First-principles data

We ran DFT-HSE06 on Cr2Mn (Cmcm) and found that its atomic volume is 10.9 Å3/atom. When AuAlS$_2$ (I-42d, tetragonal) is calculated with rSCAN, the atomic volume is 20.7 Å3/atom.